Calculated properties

With GGA-PBEsol, we obtain for Zr3Ru6Sn2Ge (Immm, no. 71) a volume of 15.9 Å3/atom.